Simulation summary

Task: estimate the PBEsol result for rhombohedral ordered VSi0.5Ge0.5O2 [R-3m, #166] ((2,2) superlattice) (remark: doubtful: it relaxed to a cell whose proportions differ from the given one's by over 8%).
Answer: magnetization M 0.07 Bohr magnetons per atom

Task: estimate the PET-MAD-S 1.6 (machine-learned potential) result for BaAuGa [Pnma].
Answer: Debye temperature (elastic) 148.5 K

Task: estimate the r²SCAN result for orthorhombic Al3CuPt2Rh2 [Pmm2, #25] ((2,2) superlattice).
Answer: D(E) averaged from about 0.4 eV below to about 0.4 eV above EF 0.273 states/eV per atom

Q: What does PBEsol give for orthorhombic ordered Cs0.5Rb1.5PtBi2 [Amm2, #38]?
A: The average volume per atom is 37.0 Å^3/atom.